Simulation summary

formula & space group & case & method & remark & result \\
\hline
ScAl3N4(010) (Cm) [wurtzite (11-20)]/ZrSiO4(110) (I41/amd) & - & - & r2SCAN+rVV10 with HSE06 band edges & - & valence band offset of ScAl3N4 with respect to ZrSiO4 2.18 eV; conduction band offset of ScAl3N4 with respect to ZrSiO4 0.733 eV \\
P63/mmc CrSb(0001) on Pnma BaCu2Se2(101), fit 2 & - & - & r2SCAN+rVV10 with HSE06 band edges & this method failed a lab check: a barrier's change between two metals on one substrate & electron injection barrier 0.687 eV; hole injection barrier 1.00 eV \\
SiS2(110) (Ibam)/CdCN2(11-20) (R-3m), coincidence cell 3 & - & - & r2SCAN+rVV10 with HSE06 band edges & - & valence band offset of SiS2 with respect to CdCN2 -1.76 eV; conduction band offset of SiS2 with respect to CdCN2 -1.48 eV \\
tetragonal YMnSi & P4/nmm, tetragonal & - & r2SCAN meta-GGA & - & magnetic moment per atom 0.0 μ_B/atom \\
BP(001) with a CoAl overlayer & - & - & r2SCAN meta-GGA & - & interface energy 1.54 J/m² \\
CaWO4(001) (I41/a) on top of BaO2(001) (I4/mmm) & - & - & r2SCAN+rVV10 & - & work of separation per unit area 0.649 J/m²; shortest interatomic distance across the interface 2.72 angstrom; interface dipole 0.601 eV \\
orthorhombic Hf3NiC (010) & Cmcm, orthorhombic & NM calculation & r2SCAN meta-GGA & - & vacuum work function 3.9 eV \\
NbN(10-11) (P-6m2) on top of Hf(0001) (P63/mmc) & - & - & r2SCAN+rVV10 & - & work of separation per unit area 3.98 J/m²; shortest interatomic distance across the interface 2.28 angstrom; work function of NbN minus that of Hf -1.04 eV \\